First-principles data

a single Ge adatom on monolayer 1T-HfS2 by transition-state theory on HSE06//r2SCAN+rVV10 with r2SCAN+rVV10's prefactor (remark: the same calculation in r2SCAN+rVV10 missed its lab check on barriers; the program warned about an electronic state; may depend on the cell and k-mesh) → rate per path of hopping in the easiest direction (25 °C) 34000 s⁻¹, rate per path of hopping in the easiest direction (100 °C) 1.4e+06 s⁻¹, rate per path of hopping in the easiest direction (250 °C) 1e+08 s⁻¹, rate per path of hopping in the easiest direction (400 °C) 1.1e+09 s⁻¹
clean (111) surface of iridium, band of the bend of CH bonded to two C and Ru (mixed with the C-C stretch of CH bonded to two C and Ru; the highest in wavenumber of 6 such; 2 modes per cell) at the reacting site after the step RuCp2 → Ru(C5H5)* + C5H5*, A_cell = 1.0 nm² by rev-vdW-DF2 (remark: not checked against measurements; the product may have lower forms) → infrared intensity (per cell, field normal to the surface) 0.0 km/mol
initially bare Ge(100), with buckled dimers (p(2×2)), then modified (added HF: 6.3 per nm²), recoil ejection of GeF2 from the surface, kick along the outward normal to the group GeF2 as a whole, which has 2 Ge-Ge bonds to the surface and whose Ge lies 3.38 Å below the highest atom, 1.28 nm² cell at 0 K, one trajectory after a recoil of 3.928 eV by r2SCAN molecular dynamics → force pulling the GeF2 back (at 391.3 fs) 0.07 eV/Å, force pulling the GeF2 back (at 470.8 fs) 0.11 eV/Å, force pulling the GeF2 back (at 557.8 fs) 0.04 eV/Å
c-boron nitride, vacancy-mediated oxygen diffusion on the nitrogen sublattice, path: the lowest for long-range travel, charge +2 by r2SCAN (remark: the pair may not be bound; a rival form or path lies close; not checked against measurements) → lowest principal value of the saddle's elastic dipole less the ground state's orientation average (positive if it expands the crystal) -11.6 eV, middle principal value of the saddle's elastic dipole less the ground state's orientation average (positive if it expands the crystal) 18.9 eV, highest principal value of the saddle's elastic dipole less the ground state's orientation average (positive if it expands the crystal) 32.8 eV
amorphous In-Ga-Zn oxide (In:Ga:Zn = 5:1:6), Zn atom (bonded to 4 O; 3.71 Å from the defect) at an O vacancy (charge 0; the missing O was bonded to 2 In and 1 Ga; nearest metals In at 1.6 Å, Ga at 1.7 Å, In at 2.4 Å, Zn at 3.3 Å and In at 3.6 Å) by LAK on r2SCAN geometries (remark: such values missed their lab check; a learned potential made the glass; it may ionize in a larger cell) → quadrupole coupling C_Q of ⁶⁷Zn 19.9 MHz
Hf(NMe2)4 adsorbed on amorphous Si3N4 with 4.3 F and 4.3 NH per nm², intact molecule, surface coverage 0.86 nm^-2 by r2SCAN+rVV10 (remark: one small patch, and a learned potential made the glass; the surface is metastable, as it has a lower form) → shortest bond from adsorbate Hf to surface N 2.37 Å, shortest bond from adsorbate N to surface Si 1.96 Å, largest change in Hf-N bond length on adsorption 0.277 Å, largest change in C-N bond length on adsorption 0.032 Å
amorphous Ga-Zn oxide (Ga:Zn = 2:1), O atom (bonded to 2 Ga and 1 Zn; 3.38 Å from the defect) at interstitial H (charge +1; as a hydroxyl; nearest metals Ga at 2.2 Å, Ga at 2.4 Å, Ga at 2.6 Å, Ga at 3.1 Å and Zn at 3.3 Å) by r2SCAN (remark: such values missed their lab check; a learned potential made the glass) → quadrupole coupling C_Q of ¹⁷O 6.38 MHz, field-gradient asymmetry η 0.25
osmium (Os) in #194, cadmium substitutional (CdOs) by r2SCAN (remark: not checked against measurements) → solution energy (against bulk Cd) 2.62 eV
elementary step Si2H6* → SiH3SiH2* + H* on CoSi(100) (Co/Si termination, Cl precoverage 8.5 nm⁻²), lateral cell area: 1.17 nm² by harmonic transition-state theory on rev-vdW-DF2 (remark: this method missed its lab check on clean surfaces' barriers; the surface itself rearranges; it may split as it lands; the layer rearranges into a higher form than its reference, and a lower one may exist) → log10 of the forward rate constant in s⁻¹ (200 °C) -0.5, log10 of the forward rate constant in s⁻¹ (300 °C) 1.5, log10 of the forward rate constant in s⁻¹ (400 °C) 2.9
*AlCl2 → *AlCl + *Cl on NiAl(100) (Al-terminated) by harmonic transition-state theory on r2SCAN+rVV10//rev-vdW-DF2 (remark: the same calculation in rev-vdW-DF2 missed its lab check on barriers) → log10 of the forward rate constant in s⁻¹ (200 °C) 10.8, log10 of the forward rate constant in s⁻¹ (300 °C) 11.1, log10 of the forward rate constant in s⁻¹ (400 °C) 11.4, log10 of the backward rate constant in s⁻¹ (300 °C, per site at unit coverages) 5.6
amorphous SiO2 surface with 4.1 OH groups per nm², band of the skeletal bend at Si bonded to C and three O (mixed with the symmetric Si-O stretch of O bonded to two Si; the higher in wavenumber of 2 such; one mode per cell) at the reacting site after the step O-H* + SiPh(OMe)3 → O-SiPh(OMe)2* + MeOH, A_cell = 1.5 nm² by PBEsol (remark: not checked against measurements; one small patch, and a learned potential made the glass; the product may have lower forms; less sure, as it couples to atoms that were held) → infrared intensity (per cell, field normal to the surface) 2.9 km/mol
4H-carborundum in #186, fluorine-germanium pair (FC–GeSi), lowest-energy structure taken separately for each charge by r2SCAN (remark: not checked against measurements) → transition level above valence band (+1/0) 2.39 eV, pressure coefficient of the transition level's height above the valence band (+1/0) 11 meV/GPa, pressure coefficient of the transition level's depth below the conduction band (+1/0) -9 meV/GPa